Simulation summary

* Zr5Al3 in I4/mcm, (310) surface: r²SCAN surface energy 1.91 J/m2